Computed values

Crystal & Case & Functional & Remark & Result \\
\hline
interstitial H in amorphous In-Ga-Mg-O with an In:Ga:Mg atomic ratio of 1:1:1 & structure 1, 154 atoms per cell & hybrid DFT (HSE06) & a learned potential made the glass; not checked against measurements; the RPA puts such levels lower in energy; corrected for the glass's own relaxation & (+1/-1) CTL below the CBM (minimum-energy site for each charge, hydridic H only at -1) -0.65 eV; depth of the thermodynamic transition level ε(+1/-1) below the CBM, using the most stable site for each charge -0.03 eV \\
F_O in amorphous In-Zn oxide (In:Zn = 1:3) & at an O site with original bond lengths of 1.95, 2.00 and 2.03 Å (Zn–O) and 2.05 Å (In–O) & hybrid DFT (HSE06) & a learned potential made the glass; not checked against measurements; one site in one model; one of its charges may have a lower form; includes a lasting rearrangement of the glass & (+/-) charge transition level below the CBM -1.61 eV \\
Cl_O in amorphous Ga-Zn oxide (Ga:Zn = 2:1) & site-averaged value & DFT (r2SCAN) & a learned potential made the glass; not checked against measurements; some of its traps are shallow in r2SCAN, and may ionise in a larger cell & (+/-) charge transition level below the CBM -0.38 eV \\
interstitial H in amorphous In-Al-Zn-O with an In:Al:Zn atomic ratio of 3:1:2 & structure 4, 154 atoms per cell & DD-PBE0 & a learned potential made the glass; not checked against measurements & (+1/-1) CTL below the CBM (minimum-energy site for each charge, hydridic H only at -1) -0.63 eV; depth of the thermodynamic transition level ε(+1/-1) below the CBM, using the most stable site for each charge -0.18 eV \\